DFT results

Formula; Space group; Case; Functional; Remark; Result; experiment
wolframite indium orthotantalate; P2/c; -; HISS; -; "calculated largest gap near EF 6.229 eV; calculated E_gap (HOMO-LUMO) 6.229 eV"; -
PbSnS2; P-1; neutral Pb-site vacancy, periodic cell with 32 atoms; HSE06; doubtful: the cells may differ in a second way, such as a distortion that only some of them made, so their differences needn't come from the stated change; "calculated largest gap near EF 0.560 eV; calculated E_gap (HOMO-LUMO) 0.560 eV"; undoped PbSnS2 (Pnma): optical gap = 1.05 eV
K4Ta3BiO12; Im-3m; neutral O interstitial, 40-atom cell; HSE06; -; "calculated largest gap near EF 2.174 eV; calculated E_gap (HOMO-LUMO) 2.174 eV"; -
HgZn2Se3; Cc; Cd substituting for Hg, 1 in 6; DD-r2SCANH; -; "calculated largest gap near EF 1.726 eV; calculated E_gap (HOMO-LUMO) 1.726 eV"; -
ordered Ga0.875Al0.125Se0.875S0.125; P3m1; Ge on the Ga site (site 4 of 7), on 1 of 21 sublattice sites; HSE06+D3(BJ); doubtful; "calculated largest gap near EF 0.668 eV; total spin magnetic moment of the cell 1 Bohr magnetons"; -
KNCO; R3m; Ge on the N site, on 1 of 16 sublattice sites; PBEsol; -; "calculated largest gap near EF 2.196 eV; calculated E_gap (HOMO-LUMO) 0.000 eV"; -
CsKMgPb; Ama2; Ba on the K site, on 1 of 8 sublattice sites; TASK; -; "calculated largest gap near EF 0.683 eV; calculated E_gap (HOMO-LUMO) 0.000 eV"; -
Ga2B5N6As; Cm; -; HSE06; -; "calculated largest gap near EF 1.227 eV; calculated E_gap (HOMO-LUMO) 1.227 eV"; -
Cs2PtSSe; Imm2; Rb on the Cs site, doped with 25% rubidium; HISS+SOC; -; "calculated largest gap near EF 2.661 eV; calculated E_gap (HOMO-LUMO) 2.661 eV"; -
Na2YAgI6; R3; -; RS-DDH; -; "calculated largest gap near EF 5.000 eV; calculated E_gap (HOMO-LUMO) 5.000 eV"; -
Pb3Hf2SnO9; P3m1; neutral Hf vacancy (site 1 of 2), 30-atom cell; HSE06; doubtful: the moment doesn't fit the electron count, so bands are partly filled on this k-mesh; "calculated largest gap near EF 1.460 eV; calculated E_gap (HOMO-LUMO) 0.000 eV; total spin magnetic moment of the cell 3.5 Bohr magnetons; largest local magnetic moment (spin contribution) 0.893 Bohr magnetons"; -
Sn2Mo2S5Se3; Cm; P substituting for S (next to 3 Sn), 1 in 15; HSE06+D3(BJ); -; "calculated largest gap near EF 0.542 eV; calculated E_gap (HOMO-LUMO) 0.000 eV"; -
Cs2LiBi; Cmcm; neutral Bi-site vacancy, periodic cell with 32 atoms; PBEsol; doubtful: the moment doesn't fit the electron count, so bands are partly filled on this k-mesh; "calculated largest gap near EF 0.445 eV; calculated E_gap (HOMO-LUMO) 0.000 eV"; -
NaGa5S9; P1; middle pair; HSE06; -; "calculated largest gap near EF 2.660 eV; calculated E_gap (HOMO-LUMO) 2.660 eV"; -
γ-Y2Si2O7; P21/c; Ge substituting for Si, 1 in 8; GW (G0W0 from r2SCAN); -; "calculated largest gap near EF 7.115 eV; calculated E_gap (HOMO-LUMO) 7.115 eV"; -
ordered W0.25Mo0.75S0.25Se1.75; P3m1; -; N12; -; "calculated largest gap near EF 0.497 eV; calculated E_gap (HOMO-LUMO) 0.497 eV"; -
Al2B5N7; Cm; neutral N-site vacancy (site 1 of 4), periodic cell with 70 atoms; HSE06; -; "calculated largest gap near EF 1.926 eV; calculated E_gap (HOMO-LUMO) 0.675 eV; total spin magnetic moment of the cell 1 Bohr magnetons; largest local magnetic moment (spin contribution) 0.123 Bohr magnetons"; -
monoclinic fergusonite lutetium orthoniobate; -; Ca on the Lu site, on 1 of 4 sublattice sites; DD-RSH-CAM; -; "calculated largest gap near EF 4.649 eV; calculated E_gap (HOMO-LUMO) 1.234 eV; total spin magnetic moment of the cell 1 Bohr magnetons; largest local magnetic moment (spin contribution) 0.412 Bohr magnetons"; -
CuAu-type copper indium disulfide; -; Sb on the In site, on 1 of 8 sublattice sites; HISS; -; "calculated largest gap near EF 1.740 eV; calculated E_gap (HOMO-LUMO) 1.740 eV"; undoped CuInS2 (chalcopyrite, I-42d): band gap = 1.53 eV (300 K)
MgCd5Te6; P2; -; DD-RSH-CAM; -; "calculated largest gap near EF 2.055 eV; calculated E_gap (HOMO-LUMO) 2.055 eV"; -
geikielite (magnesium metatitanate); -; Cd on the Ti site, doped with 7.14% cadmium; PBEsol0; -; "calculated largest gap near EF 3.409 eV; calculated E_gap (HOMO-LUMO) 2.477 eV; total spin magnetic moment of the cell 2 Bohr magnetons; largest local magnetic moment (spin contribution) 0.420 Bohr magnetons"; undoped MgTiO3 (R-3): band gap = 3.7 eV (298 K)
ordered Mg0.2Hg0.2Zn0.6Te; Cm; neutral antisite Mg on the Zn sublattice (site 3 of 3), periodic cell with 30 atoms; vdW-DF-cx; -; "calculated largest gap near EF 0.746 eV; calculated E_gap (HOMO-LUMO) 0.746 eV"; -
ScIn2Al2N5; Imm2; -; HSE06; -; "calculated largest gap near EF 2.762 eV; calculated E_gap (HOMO-LUMO) 2.762 eV"; -
zinc aluminate spinel; Fd-3m; -; HSE06; -; "calculated largest gap near EF 5.983 eV; calculated E_gap (HOMO-LUMO) 5.983 eV"; -